Formula & Space group & Functional & ε_2^inter(3 eV) & ε_2^inter(5 eV) \\
\hline
orthorhombic WPt2Ge3 & Pmc21, no. 26 & DFT (r2SCAN) & 18 & 15 \\